Simulation summary

wurtzite AlN (P63mc) (-1% uniaxial strain along [0001]) was studied in mBJ, where its theoretical smallest direct gap equals 5.318 eV. Experiment gives unstrained AlN (wurtzite, P63mc) a band gap of 6.2 eV (298 K). Within DFT (PBEsol), AlYN2 (I4_1/amd) is found to have a theoretical smallest direct gap of 1.053 eV. Within GLLB-SC, Zn3S2Se (Cm) ([100] axis strained by -2.4%, remaining dimensions unchanged) is found to have a theoretical smallest direct gap of 3.185 eV. Within HSE06@PBE, Na2PtH6 (Fm-3m) is found to have a theoretical smallest direct gap of 5.351 eV. α-calcium fluoride (under biaxial strain of +1% in the (001) plane) was studied in HSE06@PBE, where its theoretical smallest direct gap equals 9.313 eV. As measured, unstrained CaF2 (fluorite, Fm-3m) has a smallest direct gap of 11.7 eV (single crystal, Γ15-Γ1 interband transition, above exciton peak, reflection spectra). ordered YSc0.5Ga0.5N2 (P2/m) was studied in GW (G₀W₀@PBE), where its theoretical smallest direct gap equals 1.063 eV. TiPbO2S (P4/mmm) was studied in DFT (PBEsol) (remark: doubtful: the gap is so narrow that the bands may be crossed or inverted), where its theoretical smallest direct gap equals 0.173 eV. Within r2SCAN+rVV10, cubic lanthanum aluminum oxide (Pm-3m) is found to have a theoretical smallest direct gap of 4.104 eV. Experiment gives LaAlO3 (perovskite, R-3c) a band gap of 5.6 eV.